Compound & System & Theory & Remark & Result \\
\hline
bare (110) face of molybdenum & reaction [C2H5S]* + Mo(CO)6 → [C2H5S]Mo(CO)5* + CO at a full inhibitor layer of ethanethiol (bound by EtSH → C2H5S* + ½ H2; 5.9 per nm²), less one molecule per cell,, simulation cell cross-section 1.54 nm² & r²SCAN+rVV10 & not checked against measurements; the separated products may be too high & net reaction energy with reactants and products at infinite separation -0.48 eV \\
RuCl(CO)$_3$(ads) → RuCl(CO)$_2$(ads) + CO(ads) on Ru(0001) & - & rev-vdW-DF2 & this method puts whole depositions too far uphill & ΔE of reaction with adsorbates at infinite separation 0.24 eV \\